Q: What does r2SCAN on r2SCAN+rVV10 geometries give for a surface O atom (bonded to 4 La; 1.1 Å below the adsorbate-free surface's top heavy atom) beside reacted SiH2I2 (split into H2ISi (on La and O) and I (on La)) on bare hexagonal La2O3(0001) (coverage 0.83 per nm²) (remark: other products may be lower; a little less sure, as it converged slowly)?
A: The Bader charge on O in the core-hole state, including the charge of the hole is -0.85 e.

Task: estimate the r2SCAN on r2SCAN+rVV10 geometries result for a surface O atom (bonded to 3 Ru, and to W of the adsorbate; level with the adsorbate-free surface's top heavy atom) beside intact adsorbed WOCl4 on Ru(0001), with a quarter layer of O in hcp hollows (2×2) (coverage 0.99 per nm²) (remark: at best metastable, as a reacted form is lower).
Answer: ground-state q_Bader(O) -1.00 e and Bader charge on O in the core-hole state, including the charge of the hole -0.71 e

Q: What does r2SCAN on r2SCAN+rVV10 geometries give for an O atom (bonded to C, and to Ga of the surface) of intact adsorbed HCOOH on bare In0.5Ga0.5As(110) (coverage 0.69 per nm²) (remark: the alloy is an ordered stand-in)?
A: The ground-state q_Bader(O) is -1.24 e.

Q: What does r2SCAN (VASP) give for one O atom in place of Si at a (4,4) stacking fault (quadruple Shockley type) on the (0001) plane of SiC in No. 186 (4H polytype, Zhdanov stacking sequence running towards the silicon face, in the 0 charge state)?
A: The Bader charge of O at the site nearest the fault plane is -0.7 e, the distance from O on the site closest to the fault plane to its nearest C neighbor is 1.609 Å, the off-center displacement of O at the site closest to the fault plane is 0.38 Å, the oxygen Bader net charge away from the fault (bulk-like site) is -0.7 e, the shortest O–C bond length far from the fault is 1.609 Å and the off-center displacement of O far from the fault is 0.38 Å.

Q: What does r2SCAN on r2SCAN+rVV10 geometries give for a surface O atom (bonded to 2 Al, and to Al of the adsorbate; level with the adsorbate-free surface's top heavy atom; one of 2 alike) beside the adsorbed product of the step (O)2AlMe* + H2O → (O)2Al(OH)* + CH4 (earlier: AlMe3 monomer binds at O-H and loses Me as CH4, then the grafted group loses Me as CH4 to another O-H) on hydroxylated α-Al₂O₃(0001) (15.3 bridging OH/nm²) (θ = 0.73 nm⁻²) (remark: the product may have lower forms)?
A: The ground-state q_Bader(O) is -1.65 e, the Bader charge on O in the core-hole state, including the charge of the hole is -0.93 e and the difference between the highest and lowest initial-state O 1s shifts of like atoms is 0.09 eV.

Q: What does DFT (r2SCAN) give for the vacancy-Ti pair (V_{In}–Ti_{In}) in bixbyite In₂O₃ (charge -2, on the In site with 6 O at 2.18 Å and the In site with 6 O at 2.13 to 2.23 Å, atom: O with 3 In at 2.04 to 2.13 Å, 2.5 Å from the defect)?
A: The O Bader charge q (ground state) is -1.25 e and the shift in the QTAIM atomic charge of O from its value in the defect-free crystal is 0.04 e.

Q: What does DFT (r2SCAN) give for the Y-F pair (Y_{Hf}–F_{O}) in m-HfO₂ (O site (3 × Hf, 2.04–2.14 Å), q = 0)?
A: The net atomic charge from Bader analysis for one O atom 3.1 Å from the center of the defect is -1.30 e, the mean Bader charge per atom for 2 O atoms lying 3.3 Å from the defect center is -1.35 e, the net atomic charge from Bader analysis for one O atom 3.4 Å from the center of the defect is -1.35 e, the net atomic charge from Bader analysis for one O atom 3.5 Å from the center of the defect is -1.30 e, the mean Bader charge per atom for 2 O atoms lying 3.6 Å from the defect center is -1.33 e and the net atomic charge from Bader analysis for one O atom 4.8 Å from the center of the defect is -1.34 e.

Q: What does DFT (r2SCAN) give for Zn on Al's site in rhombohedral LaAlO3 in R-3c (charge -1)?
A: The mean Bader charge per atom for 6 O atoms lying 2.0 Å from the defect center is -1.47 e, the mean Bader charge per atom for 2 La atoms lying 3.2 Å from the defect center is 2.15 e, the mean Bader charge per atom for 6 La atoms lying 3.3 Å from the defect center is 2.15 e and the mean Bader charge per atom for 2 Al atoms lying 3.8 Å from the defect center is 2.52 e.

Q: What does r2SCAN on r2SCAN+rVV10 geometries give for a surface O atom (bonded to H and Ti, and to Mg of the adsorbate; donating an H bond to O; 0.3 Å below the adsorbate-free surface's top heavy atom; one of 2 alike) beside the adsorbed product of the step O-H* + MgCp2 → O-Mg(C5H5)* + CpH on TiO₂(001) (anatase, hydroxylated, terminal OH at 4.7 nm⁻²) (θ = 0.78 nm⁻²) (remark: the real surface's full reconstruction is left out; the product may have lower forms)?
A: The ground-state q_Bader(O) is -1.32 e, the Bader charge on O in the core-hole state, including the charge of the hole is -0.82 e and the difference between the highest and lowest initial-state O 1s shifts of like atoms is 0.28 eV.

Task: estimate the r2SCAN on r2SCAN+rVV10 geometries result for an O atom (bonded to 3 Mo of the surface; one of 2 alike) of reacted SO2 (split into 2 × O (on Mo) and S (on Mo)) on clean Mo(110) (θ = 0.89 nm⁻²) (remark: other products may be lower).
Answer: ground-state q_Bader(O) -1.08 e, Bader charge on O in the core-hole state, including the charge of the hole -0.75 e and Bader electrons gained by the adsorbate upon core-hole creation (overestimates the charge transfer) 0.70

Q: What does DFT (r2SCAN) give for cleavage along a (10-10) plane doped with O at N sites in TaN in No. 187 (WC-type structure, 2.95 O per nm² or 1 per 4 primitive cells of the plane, neutral cell, cut between atomic planes 1.70 Å apart, with N outermost on one side and Ta on the other, with O in the crystal before cleaving) (remark: r2SCAN probably overstates the clean faces' magnetism)?
A: The net Bader charge of oxygen is -1.32 e, the nearest O–Ta separation is 2.25 Å and the elongation along the sheet normal is 0.00 Å.

Q: What does DFT (r2SCAN) give for the vacancy-Ag pair (V_{Zn}–Ag_{Zn}) in ZnO (in the q = -1 charge state)?
A: The net atomic charge from Bader analysis for one O atom 1.8 Å from the center of the defect is -1.04 e, the mean Bader charge per atom for 2 O atoms lying 2.3 Å from the defect center is -1.21 e, the net atomic charge from Bader analysis for one O atom 2.5 Å from the center of the defect is -1.14 e, the mean Bader charge per atom for 2 Zn atoms lying 2.8 Å from the defect center is 1.26 e, the net Bader charge of one oxygen atom located 3.3 Å from the center of the defect, for the lower-valued of 2 kinds of site there is -1.24 e and the O Bader charge averaged over 2 atoms of the type with the higher signed value among 2 types 3.3 Å from the defect center is -1.18 e.

Task: estimate the r2SCAN on r2SCAN+rVV10 geometries result for an O atom (bonded to C, and to In of the surface) of intact adsorbed HCOOH on bare InP(110) (coverage 0.68 per nm²) (remark: less sure, as electrons probably drifted into a level that the hole pulls down).
Answer: Bader charge on O in the core-hole state, including the charge of the hole -0.73 e and Bader electrons gained by the adsorbate upon core-hole creation (overestimates the charge transfer) 0.32

Task: estimate the DFT (r2SCAN) result for the O-O pair (O_{As}–O_{As}) in AlAs (charge +2, atom: O with 3 Al at 1.89 to 1.93 Å, part of the defect).
Answer: O Bader charge q (ground state) -1.72 e

Q: What does DFT (r2SCAN) give for the vacancy-Ga pair (V_{Mg}–Ga_{Mg}) in MgO (in the q = -1 charge state)?
A: The mean Bader charge per atom for 2 O atoms lying 1.5 Å from the defect center is -1.54 e, the mean Bader charge per atom for 2 O atoms lying 2.6 Å from the defect center is -1.60 e, the mean Bader charge per atom for 2 O atoms lying 2.7 Å from the defect center is -1.65 e, the mean Bader charge per atom for 2 O atoms lying 3.3 Å from the defect center is -1.61 e, the mean Bader charge per atom for 2 O atoms lying 3.4 Å from the defect center is -1.65 e and the mean Bader charge per atom for 4 Mg atoms lying 3.8 Å from the defect center is 1.67 e.

Task: estimate the r2SCAN on r2SCAN+rVV10 geometries result for an O atom (bonded to O, and to Si of the surface; O-O 1.51 Å, O-surface Si 1.76 Å) of intact adsorbed O2 on Si0.5Ge0.5(100)-(2×1), with one Cl on each dimer atom (coverage 0.82 per nm²) (remark: one random arrangement of the alloy; at best metastable, as a reacted form is lower; a bond of the surface opens).
Answer: ground-state q_Bader(O) -0.78 e

Q: What does DFT (r2SCAN) give for Ti-site Au in tetragonal SrTiO₃ in No. 140 (in the q = -3 charge state)?
A: The mean Bader charge per atom for 2 O atoms lying 2.0 Å from the defect center is -1.15 e, the mean Bader charge per atom for 2 O atoms lying 2.4 Å from the defect center is -1.20 e, the mean Bader charge per atom for 2 Sr atoms lying 2.9 Å from the defect center is 1.57 e, the mean Bader charge per atom for 2 O atoms lying 2.9 Å from the defect center is -1.18 e, the mean Bader charge per atom for 2 Ti atoms lying 3.3 Å from the defect center is 2.27 e and the mean Bader charge per atom for 2 O atoms lying 3.4 Å from the defect center is -1.31 e.

Task: estimate the r2SCAN on r2SCAN+rVV10 geometries result for a surface O atom (bonded to Si, and to Nb of the adsorbate; 0.5 Å below the adsorbate-free surface's top heavy atom) beside the adsorbed product of the step O-H* + O-NbF4* → (O)2NbF3* + HF (earlier: NbF5 monomer binds at O-H and loses F as HF) on amorphous SiO₂ with a surface OH density of 4.1 nm⁻² (θ = 0.69 nm⁻²) (remark: one small patch, and a learned potential made the glass; the surface is metastable, as it has a lower form; the product may have lower forms).
Answer: ground-state q_Bader(O) -1.34 e and Bader charge on O in the core-hole state, including the charge of the hole -0.80 e

Task: estimate the DFT (r2SCAN) result for O in an interstitial position in V₂AlC in No. 194 (energetically preferred site, O with 3 Al and 2 V neighbors).
Answer: net Bader charge of oxygen -1.77 e and Bader atomic volume of oxygen 11.2 Å^3

Task: estimate the DFT (r2SCAN) result for an added O atom (bonded to 1 Hf at 1.97 Å and 3 Ti at 2.01 to 2.09 Å; 0.9 Å outside the electrode's outer plane) at interstitial O (0.9 Å outside the electrode's outer plane) in a stack of monoclinic HfO2(001) between TiN(111) electrodes (remark: one small model of the interface).
Answer: q_Bader(O) in the ground state -1.35 e

Q: What does DFT (r2SCAN) give for an O atom (bonded to 2 Hf at 2.11 to 2.33 Å, 1 Zr at 2.21 Å and 1 La at 2.36 Å; bonded to the added La; 4.1 Å into the orthorhombic Hf0.5Zr0.5O2 from the electrode's outer plane that the polarization points away from) at La on Zr's site (2.9 Å into the orthorhombic Hf0.5Zr0.5O2 from the electrode's outer plane that the polarization points away from) in a stack of orthorhombic Hf₀.₅Zr₀.₅O₂ thin film between (111)-oriented TiN electrodes, with 5.6 additional oxygen atoms per square nanometer (remark: one small model of the interface; the oxide has a head-to-head domain wall)?
A: The q_Bader(O) in the ground state is -1.37 e and the electron gain Δn at the core-hole site (bands within ~1 eV of E_F) is 0.00.

Q: What does DFT (r2SCAN) give for C on O's site next to S on O's site in beta-Ga2O3 in C2/m (charge 0, on the O site with 3 Ga at 1.84 to 1.94 Å)?
A: The mean Bader charge per atom for 2 O atoms lying 3.7 Å from the defect center is -1.30 e.

Q: What does DFT (r2SCAN) give for the Al-Al pair (Al_{Zr}–Al_{Zr}) in baddeleyite (ZrO₂) (charge 0, atom: O with 1 O at 1.48 Å, 1 Al at 1.87 Å and 1 Zr at 2.38 Å, 1.9 Å from the defect)?
A: The O Bader charge q (ground state) is -0.81 e and the shift in the QTAIM atomic charge of O from its value in the defect-free crystal is 0.55 e.

Q: What does r2SCAN on r2SCAN+rVV10 geometries give for a surface O atom (bonded to 2 Zn, and to Zr of the adsorbate; accepting an H bond from O; 1.7 Å below the adsorbate-free surface's top heavy atom) beside the adsorbed product of the step O-H* + O-Zr(NMe2)3* → (O)2Zr(NMe2)2* + HNMe2 (earlier: Zr(NMe2)4 binds at O-H and loses NMe2 as HNMe2) on amorphous InGaZnO₄ with a surface OH density of 6.9 nm⁻² (θ = 0.86 nm⁻²) (remark: one small patch, and a learned potential made the glass; the surface is metastable, as it has a lower form; the product may have lower forms)?
A: The ground-state q_Bader(O) is -1.28 e and the Bader charge on O in the core-hole state, including the charge of the hole is -0.80 e.

Task: estimate the r2SCAN on r2SCAN+rVV10 geometries result for an O atom (bonded to C and Ti; one of 4 alike) of intact adsorbed Ti(OMe)4 on Si(100)-(2×1), with one OH and one H on each dimer, and every OH on the same side of the row (coverage 0.85 per nm²) (remark: the surface is metastable, as it has a lower form; at best metastable, as a reacted form is lower).
Answer: ground-state q_Bader(O) -1.15 e, Bader charge on O in the core-hole state, including the charge of the hole -0.69 e, Bader electrons gained by the adsorbate upon core-hole creation (overestimates the charge transfer) 0.08 and difference between the highest and lowest initial-state O 1s shifts of like atoms 0.32 eV

Q: What does r2SCAN on r2SCAN+rVV10 geometries give for a surface O atom (bonded to Si, and to Si of the adsorbate; accepting an H bond from N; level with the adsorbate-free surface's top heavy atom) beside intact adsorbed Si2Cl6 on β-Si3N4(0001) with 6.0 OH and 6.0 NH per nm² (coverage 0.67 per nm²) (remark: the surface is metastable, as it has a lower form; partly dissociated, with a bond stretched by over 18%; a bond of the surface opens)?
A: The ground-state q_Bader(O) is -1.64 e and the Bader charge on O in the core-hole state, including the charge of the hole is -0.95 e.

Task: estimate the DFT (r2SCAN) result for the W-La pair (W_{Hf}–La_{Zr}) in HfZrO₄ in No. 7 (polar orthorhombic phase, Hf and Zr in alternate (001) planes, charge +1, atom: O with 1 W at 1.88 Å, 1 Zr at 2.19 Å and 1 La at 2.28 Å, 1.9 Å from the defect).
Answer: O Bader charge q (ground state) -1.18 e and shift in the QTAIM atomic charge of O from its value in the defect-free crystal 0.14 e

Task: estimate the DFT (r2SCAN) result for an O atom (bonded to 1 Ti at 2.01 Å and 2 Hf at 2.02 to 2.16 Å; 2.8 Å from the defect's centre; 2.2 Å into the amorphous HfO2 from the electrode's outer plane) at C on O's site (0.4 Å outside the electrode's outer plane) in a stack of amorphous HfO2 between Ti3AlC(001) electrodes (remark: one small model of the interface; includes a wider rearrangement of the stack; atoms move off their sites; the stack's own moments are left out).
Answer: q_Bader(O) in the ground state -1.37 e and electron gain Δn at the core-hole site (bands within ~1 eV of E_F) -0.01

Task: estimate the DFT (r2SCAN) result for Na on Cu's site next to Zn on Cu's site in Cu2O in Pn-3m (charge -1, atom: O with 3 Cu at 1.84 to 1.91 Å, 1 Zn at 2.05 Å and 1 Na at 2.48 Å, 2.1 Å from the defect).
Answer: O Bader charge q (ground state) -1.16 e and shift in the QTAIM atomic charge of O from its value in the defect-free crystal -0.06 e